Calculated properties

| Compound | Symmetry | Theory | Remark | Result |
|---|---|---|---|---|
| W2Ge | P-3m1 | DFT (PBEsol) | - | D(E) averaged from about 0.2 eV below to about 0.2 eV above EF 0.551 states/eV per atom; Fermi-surface average of vF 5.677 10⁵ m/s; orientationally averaged unscreened plasma frequency 6.235 eV; free-carrier plasma energy in the ab plane 5.264 eV; ħω_p,c 7.823 eV; product of resistivity and electron mean free path, averaged over directions 9.356 10⁻¹⁶ Ω m² |
| FrNa2I2Br | Cm | DFT (PBEsol) | doubtful | hole conductivity effective mass (directional harmonic mean) 1.311 m0 |